Simulation summary

PBEsol predicts that diffusion of the pair of substitutional Sn and a vacancy on Ni sites along the (110) twin boundary in MnP-type NiSi (remark: not checked against measurements; the defect's lowest form includes an antisite, and might come apart) has a ΔE_seg (reference: same defect in bulk NiSi, negative = segregation favored) of -1.08 eV.